We ran DFT-r2SCAN on orthorhombic Mg3WN4 (Pmn2_1, orthorhombic) (gap: G0W0, wavelength: 589, thickness: 500) and found that its calculated Kane parameter Ep for the transition across the lowest direct bandgap is 1.23 eV. When monoclinic Y2TiWO8 (C2, monoclinic) (gap: HSE06, wavelength: 589, thickness: 500) is calculated with DFT-r2SCAN, the calculated Kane parameter Ep for the transition across the lowest direct bandgap is 0.01 eV. When LaIn3S6 (P21/m) (gap: HSE06, wavelength: 589, thickness: 500) is calculated with DFT-r2SCAN, the calculated Kane parameter Ep for the transition across the lowest direct bandgap is 1.84 eV. When hexagonal CaZnOS (P6_3mc, hexagonal) (gap: HSE06, wavelength: 589, thickness: 500) is calculated with DFT-r2SCAN, the calculated Kane parameter Ep for the transition across the lowest direct bandgap is 6.77 eV. When CaAl2Se2S2 (Cccm) (gap: HSE06, wavelength: 589, thickness: 500) is calculated with DFT-r2SCAN, the calculated Kane parameter Ep for the transition across the lowest direct bandgap is 0.00 eV.